Relaxed structures from a DFT study of SiH3N(CH3)2 adsorbed on Si-terminated NbSi2(10-12) precovered with 7.8 CH3 per nm²

They can include metastable forms and reference structures, such as a clean host or a free molecule. Learned potentials proposed many of the starting structures, and made any amorphous part.

A slab (C12H36Nb27Si60), relaxed in rev-vdW-DF2 with the first 45 atoms held:
135
Lattice="14.3393 0 0 -4.658 10.7008 0 0 0 27.5" pbc="T T F"
Si 10.837 1.617 6
Si 6.56 2.243 6.037
Si -0.275 5.184 6
Si 9.787 5.81 6.037
Si 2.952 8.751 6
Si -1.325 9.377 6.037
Si 13.782 0.504 6.487
Si 2.67 4.071 6.487
Si 5.897 7.638 6.487
Nb 8.364 0.541 6.881
Si 4.105 1.081 6.863
Nb 11.592 4.108 6.881
Si 7.332 4.648 6.863
Nb 0.479 7.674 6.881
Si 10.559 8.215 6.863
Nb 0.284 2.986 7.313
Nb 3.511 6.553 7.313
Nb 6.738 10.12 7.313
Nb 1.702 0.082 7.744
Nb 4.929 3.648 7.744
Nb 8.156 7.215 7.744
Si 9.119 3.031 7.763
Si -1.993 6.598 7.763
Si 1.234 10.165 7.763
Si 12.238 1.901 8.138
Si 1.126 5.468 8.138
Si 4.353 9.035 8.138
Si 6.803 2.023 8.588
Si 2.526 2.649 8.626
Si 10.03 5.59 8.588
Si 5.753 6.216 8.626
Si -1.082 9.157 8.588
Si 8.981 9.783 8.626
Si 9.748 0.911 9.076
Si -1.364 4.478 9.076
Si 1.863 8.045 9.076
Nb 4.331 0.947 9.47
Si 0.071 1.487 9.451
Nb 7.558 4.514 9.47
Si 3.298 5.054 9.451
Nb 10.785 8.081 9.47
Si 6.525 8.621 9.451
Nb 10.589 3.393 9.901
Nb -0.523 6.96 9.901
Nb 2.704 10.526 9.901
Nb 12.002 0.479 10.283
Si 5.063 3.443 10.329
Si 8.325 7.007 10.32
Nb 4.131 7.641 10.283
Si -2.797 10.589 10.331
Nb 0.911 4.069 10.403
Si 8.2 2.293 10.686
Si 11.425 5.867 10.673
Si 0.33 9.412 10.712
Si 1.746 6.668 11.097
Si 4.952 10.207 11.13
Si 5.967 6.009 11.219
Si 12.847 3.035 11.278
Si 9.186 9.558 11.283
Si 2.666 2.471 11.447
Si 5.661 1.358 11.797
Si 8.916 4.902 11.787
Si -2.191 8.485 11.788
Nb 0.256 1.268 12.007
Nb 3.571 5.022 11.957
Si -0.771 5.442 12.04
Nb 6.735 8.528 11.972
Si 10.384 1.891 12.129
Si 2.544 8.992 12.12
Nb 3.349 0.167 12.414
Nb 6.579 3.786 12.382
Nb 9.821 7.308 12.429
Nb 7.956 0.799 12.774
Nb 11.172 4.433 12.792
Si 4.449 7.58 12.848
Nb 0.178 7.88 12.837
Si 12.041 0.3 12.915
Si 1.287 4.997 13.225
Si 7.415 6.323 13.177
Si 4.234 2.87 13.315
Si -2.196 6.7 13.531
Si -3.595 9.953 13.454
Si 1.032 10.265 13.537
Si 8.878 3.077 13.604
Si 5.234 9.95 13.757
Si 2.456 6.994 13.97
H -1.492 4.012 14.179
Si 13.521 1.606 14.342
H 9.441 7.707 14.44
H 11.399 2.873 14.452
H 6.353 4.29 14.543
H 3.276 0.48 14.581
C 9.722 8.794 14.639
C 12.432 3.146 14.744
C 6.661 5.374 14.672
H 8.74 9.255 14.823
C -2.255 10.52 14.814
H 7.673 0.782 14.88
H 0.964 3.167 14.886
C 6.683 0.226 15.042
C 0.995 4.265 14.977
H 5.737 5.886 14.979
H -0.293 7.953 14.956
C -1.199 7.269 15.07
C 3.997 2.802 15.224
H 1.765 0.478 15.42
H -1.846 9.724 15.444
H 2.984 2.492 15.509
C 9.191 3.449 15.475
H 0.082 4.607 15.478
H 7.376 5.358 15.505
H 4.168 3.815 15.619
H 1.855 4.528 15.604
H -0.828 6.385 15.605
H 10.276 8.706 15.586
C 5.553 9.653 15.629
H 6.099 0.924 15.653
H 4.707 2.124 15.716
H 9.653 4.427 15.689
H -1.854 7.837 15.745
H 2.316 10.064 15.659
H 12.41 3.451 15.802
H 6.265 8.829 15.795
H 9.843 2.663 15.883
C 2.786 6.945 15.855
H 8.229 3.394 16.008
C 13.646 0.951 16.145
H 3.53 6.18 16.126
H 5.975 10.574 16.063
H 3.181 7.919 16.18
H 4.622 9.429 16.17
H 9.501 10.699 16.302
H 1.86 6.749 16.415
H 12.638 0.875 16.583
H -0.153 1.724 16.719
